Within SevenNet-l3i5 (machine-learned potential), alpha′-Ag3In (space group Pm-3m) (+1.5% isotropic strain within the (110) plane) is found to have a lowest zone-center optical phonon frequency (negative if imaginary) of 66.07 cm-1.